Calculated properties

Task: estimate the r²SCAN+rVV10 result for GeO8Ti3 [No. 71].
Answer: calculated minimum vertical band gap 1.872 eV

Q: What does HSE06@PBE give for AgGaO4Zn2 [No. 10] (at 2 GPa)?
A: The calculated minimum vertical band gap is 2.567 eV.

Q: What does GW (G0W0@LDA) give for cubic sodium sulfide?
A: The calculated minimum vertical band gap is 4.163 eV.

Q: What does HSE06 give for InAlPAs [R3m]?
A: The calculated minimum vertical band gap is 1.560 eV.

Task: estimate the r²SCANh result for As5In6Sb [No. 156] (remark: doubtful: the run may have ended in a false, metastable or unconverged electronic or spin state).
Answer: calculated minimum vertical band gap 0.287 eV

Q: What does HSE06@PBE give for BeHgTe3Zn [No. 8]?
A: The calculated minimum vertical band gap is 1.712 eV.

Q: What does HSE06 give for BePS4Sc3 [No. 215]?
A: The calculated minimum vertical band gap is 2.121 eV.

Q: What does HSEsol give for Br6Cs2PbSn [No. 83] (at 4 GPa)?
A: The calculated minimum vertical band gap is 0.687 eV.

Q: What does PBE give for GeSc4Te7 [P-3m1]?
A: The calculated minimum vertical band gap is 1.018 eV.

Task: estimate the GW (G0W0@PBE) result for BiO2ScTe [No. 107].
Answer: calculated minimum vertical band gap 2.239 eV

Task: estimate the PBE+SOC result for MgTe2Zn [No. 115] (on the lattice of CdZnTe2).
Answer: calculated minimum vertical band gap 1.345 eV

Q: What does HSE06@PBE give for a free-standing 2D crystal of BiGe2S5Sb?
A: The calculated minimum vertical band gap is 1.121 eV.